1. NiTeO$_3$ (nickel tellurite) [Pnma], start: r²SCAN: DFT (r²SCAN) band gap of the r2SCAN starting point for G0W0 2.17 eV
2. Mn(SeO$_3$)(SeO$_4$) [P-3], start: r²SCAN: DFT (r²SCAN) band gap of the r2SCAN starting point for G0W0 1.78 eV
3. NiMnF$_8$ [Imm2], start: r²SCAN: DFT (r²SCAN) band gap of the r2SCAN starting point for G0W0 0.84 eV